Calculated properties

| Crystal | Space group | Case | Method | Frequency of the lowest optical phonon at the zone's centre by r2SCAN with dispersion forces (negative if imaginary) [cm⁻¹] | Highest phonon at Γ without the LO shift by r2SCAN [cm⁻¹] | Lowest phonon among the waves that double the cell (negative if imaginary) by r2SCAN [cm⁻¹] | Most imaginary phonon (negative, or 0 if there is none) by r2SCAN [cm⁻¹] | Top of the phonon spectrum by r2SCAN [cm⁻¹] | Mean phonon frequency by r2SCAN [cm⁻¹] |
|---|---|---|---|---|---|---|---|---|---|
| TlYTe2 | R3m | element: Tl | r²SCAN+rVV10, harmonic | 46 | 178 | 29 | 0 | 198 | 89 |